Calculated properties

compound, symmetry, system, theory, calculated VBM–CBM gap [eV], experiment
14H-silicon carbide, -, (0001) plane strained biaxially by +2%, PBE0@PBE, 3.3, "unstrained SiC (α, P63mc): band gap = 3.1 eV (0 K)"
ordered Ge0.5Sn0.5Se2, -, nanosheet, DFT (PBE), 0.3, -
Zn2NaGe2, I4/mmm, uniaxial strain ε = -2% along [001], DFT-LDA, 0.0, -
Al2LuLaO6, R32, -, HSE06@PBE, 7.1, -